First-principles data

[r²SCAN+rVV10] bare Ru(0001), reaction MoCl5 → MoCl4* + Cl* at a full inhibitor layer of acetylacetone (enol) (bound by Hacac → C5H7O2* + ½ H2; 2.5 per nm²), less one molecule per cell,, 1.57 nm² cell: transition-state Mo–Cl distance (reacting atoms) = 3.07 Å, transition-state Cl–Ru distance (reacting atoms) = 2.76 Å
[r²SCAN+rVV10] bare C54-TiSi2(001), reaction MoCl5 → MoCl4* + Cl* at a full inhibitor layer of butylphosphonic acid (bound by BuPO3H2 → PC4H10O3* + H*; 3.8 per nm²), less one molecule per cell,, 1.57 nm² cell (remark: an unconfirmed saddle; other bonds change too; the slab has a lower form): transition-state Mo–Cl distance (reacting atoms) = 3.31 Å, transition-state Mo–Si distance (reacting atoms) = 2.60 Å, transition-state Cl–Si distance (reacting atoms) = 2.22 Å
[r²SCAN+rVV10] pristine Pt(111), reaction MoCl5 → MoCl4* + Cl* at a full inhibitor layer of acetic acid (bound by AcOH → C2H3O2* + ½ H2; 7.2 per nm²), less one molecule per cell,, surface cell area 1.67 nm² (remark: the inhibitors move aside, over an unknown barrier): transition-state Mo–Cl distance (reacting atoms) = 3.19 Å, transition-state Cl–Pt distance (reacting atoms) = 2.28 Å
[r²SCAN+rVV10] pristine Mo(110), reaction MoO2Cl2 → MoO2Cl* + Cl* at a full inhibitor layer of butylamine (bound by BuNH2 → C4H10N* + ½ H2; 5.9 per nm²), surface cell area 1.54 nm² (remark: the inhibitors move aside, over an unknown barrier): shorter of the two reacting Mo-Cl distances at the TS = 2.60 Å, longer of the two reacting Mo-Cl distances at the TS = 2.85 Å, transition-state Mo–Mo distance between the reacting atoms = 2.81 Å
[r²SCAN+rVV10] pristine W(110), reaction MoCl5 → MoCl4* + Cl* at a full inhibitor layer of thiophene (bound by thiophene → C4H4S*; 2.7 per nm²), less one molecule per cell,, surface cell area 1.48 nm²: transition-state Mo–Cl distance (reacting atoms) = 3.10 Å, transition-state Mo–W distance (reacting atoms) = 3.26 Å, transition-state Cl–W distance (reacting atoms) = 3.01 Å